DFT results

We ran DFT (r2SCAN) on vacancy-assisted copper migration in Au in Fm-3m, No. 225 (occupying the Au lattice site, associated with a missing Au atom) and found that its q_Bader(Cu) at the transition state is 0.42 e, its local magnetic moment on Cu in the transition state is 0 μB, its relaxation volume at the saddle point is -8.7 Å3 and its nearest copper-gold distance at the transition state is 2.55 Å.
When Pt(NH2)Cl(CO)2 + NH3 → Pt(NH2)2(CO)2 + HCl (gas-phase protonolysis) is calculated with collision-limit rate theory on ωB97M-V//ωB97X-D3(BJ) (remark: this method missed its lab check on rates; no saddle was found, and the real rate may be far lower), the log10 rate constant (upper bound, cm3 molecule-1 s-1, 100 °C, high-P limit) is -22.9, the log10 rate constant (upper bound, cm3 molecule-1 s-1, 200 °C, high-P limit) is -20.0, the log10 rate constant (upper bound, cm3 molecule-1 s-1, 300 °C, high-P limit) is -18.2 and the log10 rate constant (upper bound, cm3 molecule-1 s-1, 400 °C, high-P limit) is -16.8.
When the reaction Ni(tmeda)Cl2* → Ni(tmeda)Cl* + Cl* on Ni/Si-terminated NiSi(010) (axes b < a < c) (tmeda: tetramethylethylenediamine) is calculated with RPBE//rev-vdW-DF2 (remark: this method puts whole depositions too far uphill; may be bound too weakly, as this method favours another spin; may include a sideways shift of the top layer, which this method favours), the energy of reaction with all species adsorbed separately is -0.67 eV.
We ran DFT (r2SCAN) on B on Al's site next to a vacancy of N in wurtzite AlN in P63mc (charge -1, C1 symmetry, local vibrational mode: the only one, mostly of atoms other than the defect's B, in a phonon gap) and found that its fractional contribution to the mode's kinetic energy from the larger contributor of 2 nitrogen atoms 1.54 Å from the defect's boron is 0.32, its mode kinetic energy fraction on the defect B is 0.10, its proportion of the vibrational mode's kinetic energy carried by an N neighbour 1.54 Å away from the B of the defect (lesser share of 2 such neighbours) is 0.07, its modal KE fraction (Al neighbour, 2.38 Å from defect B) is 0.06 and its modal KE fraction (Al neighbour, 2.31 Å from defect B) is 0.02.
We ran r2SCAN+rVV10 on initially clean Rh(100) after adsorption of 20.9 Cl atoms per nm² (1.15 nm² surface cell) (remark: a rebuilt layer, which a real surface needn't reach; its electronic state is in doubt; r2SCAN+rVV10's magnetism here may be an artefact; this method missed its lab check on level shifts) and found that its work function is 7.20 eV and its work function shift with respect to the unmodified surface is 1.99 eV.
When vacancy-assisted antimony migration in TiSi2 in Cmcm, No. 63 (replacing silicon, paired with a silicon vacancy, axes a < c < b, rich limits from the pure elements or spontaneous vacancy formation, competing compounds not considered) is calculated with RPBE on r2SCAN geometries (remark: the same calculation in r2SCAN missed its lab check; diffusion in real samples may be far faster), the E_a for diffusion, equilibrium c_v, Ti-rich is 0.39 eV and the E_a for diffusion, equilibrium c_v, Si-rich is 1.07 eV.
When a Ru atom (bonded to 4 O, and to 2 O of the surface) of intact adsorbed RuO4 on (-111)-oriented monoclinic HfO2 with a hydroxylated surface holding 2.3 terminal OH, 2.3 bridged OH and 2.3 H2O per square nanometre (0.76 nm⁻² coverage) is calculated with r2SCAN ΔSCF on r2SCAN+rVV10 geometries (remark: its lab check passed, but had no case like this; its calibration, in a metal, may not carry over; a bond of the surface opens; less sure, as electrons probably drifted into a level that the hole pulls down; functionals disagree widely; less sure for a transition metal in a compound), the Ru 3d5/2 binding energy (referenced to the vacuum level of the adsorbate-free surface, calibrated to one measured line) is 292.17 eV.
When NiAl3 in Pnma, No. 62 (D0_11 (Fe3C-type), axes ordered c < a < b, relaxed shear in the (110)[001] system) is calculated with DFT (r2SCAN) (remark: past the peak, where the crystal may have given way), the volume strain ε_V under 13.6% applied shear strain is -0.2 %.
We ran HSE06 on r2SCAN geometries on an O atom (bonded to 1 In and 3 Zn; 2.51 Å from the defect) at an O vacancy (charge 0; the missing O was bonded to 1 Ga and 2 Zn; nearest metals Ga at 1.4 Å, Zn at 1.5 Å, Zn at 2.1 Å, Zn at 3.1 Å and In at 3.5 Å) in amorphous InGaZnO_x (In/Ga/Zn molar ratio 2/1/3) (remark: such values missed their lab check; a learned potential made the glass) and found that its C_Q(¹⁷O) is -2.29 MHz.
When chlorine hopping between interstitial positions in HfB2 in P6/mmm, No. 191 (highest saddle point along the three-dimensional migration path, Cl with 2 B in its first coordination shell) is calculated with DFT (r2SCAN), the vibrational quantum of Cl for the lower of two modes orthogonal to the reaction coordinate (rigid host) is 70 meV and the energy ħω of the higher of the two Cl modes transverse to the diffusion path (frozen lattice) is 71 meV.
When SiGe etching by aqueous OH⁻ plus N(CH3)4⁺ (cluster SiH(GeH3)2-GeH3, Si-Ge bond broken) (3 additional explicit water molecules, 1 M preassociated etchant, associative pathway) is calculated with LC-ωPBE-D3(BJ)/SMD//B3LYP-D4 (remark: this method missed its lab check; ωB97M-V's barriers for Ge and SiGe are far above those from measured etch rates), the free energy of activation ΔG_act (25 °C, max. rise from reactants or any prior minimum) is 53.1 kJ/mol and the base-10 logarithm of the per-bond Eyring rate in s⁻¹ at 25 °C and a pre-associated etchant concentration of 1 mol L⁻¹ is 3.5.
We ran DFT (r2SCAN) on an O atom (bonded to 1 In and 2 Ga; 3.17 Å from the defect) at an O vacancy (charge +2; the missing O was bonded to 3 Ga; nearest metals Ga at 2.2 Å, Ga at 2.6 Å, Ga at 2.9 Å, Ga at 3.1 Å and Ga at 3.1 Å) in indium gallium oxide (amorphous, 1 In per 5 Ga) (remark: such values missed their lab check; a learned potential made the glass) and found that its C_Q(¹⁷O) is 6.14 MHz and its EFG asymmetry parameter η is 0.48.
When diffusion of the pair of substitutional Ge and a vacancy on Ni sites along the Σ5 (310)[001] symmetric tilt grain boundary in CsCl-type NiAl is calculated with RPBE (remark: not checked against measurements), the segregation energy relative to the same defect in bulk NiAl (negative = favourable) is -1.73 eV.
We ran DFT (r2SCAN) on an O atom (bonded to 1 In and 2 Ga; 2.66 Å from the defect) at an O vacancy holding two H (charge 0; as two H on metals; the missing O was bonded to 2 In and 1 Ga; nearest metals Ga at 1.9 Å, Ga at 2.7 Å, In at 2.9 Å, Ga at 3.2 Å and In at 3.3 Å) in indium gallium oxide (amorphous, 1 In per 2 Ga) (remark: not checked against measurements; a learned potential made the glass; with the core hole its sign may differ) and found that its O 1s XPS binding energy shift (initial-state approximation) referenced to the mean of all O sites in the defect-free film is -0.78 eV and its initial-state oxygen 1s core-electron binding energy minus that of the same atom without the defect is -0.66 eV.
We ran DFT (PBEsol) on the band of the antisymmetric deformation of CH3 bonded to C (mixed with the scissor of CH2 bonded to C and N; 4 modes per cell) at the reacting site before the step O-SiH2(NEt2)* + H2O → O-SiH2(OH)* + HNEt2 (earlier: SiH2(NEt2)2 binds at O-H and loses NEt2 as HNEt2) on amorphous InGaZnO4 with 6.9 OH per nm² (1.2 nm² cell) (remark: not checked against measurements; one small patch, and a learned potential made the glass; rough, from few k-points) and found that its sum of the two in-plane components of the infrared intensity per cell is 18 km/mol.
When Sc at the Σ17 (530)[001] symmetric tilt grain boundary in bcc Mo (substituting for Mo, 3.46 solute atoms per nm²) is calculated with LAK + Landauer transport (remark: the same calculation in r2SCAN missed its lab check on pure metals' clean boundaries; may not be converged), the increase in resistance-area product over the clean boundary is 0.042 fΩ m², the specific resistance is 0.979 fΩ m², the mean probability of electron backscattering at the interface is 53.1 % and the Landauer–Büttiker conductance per unit area is 0.5424 ×10¹⁵ S/m².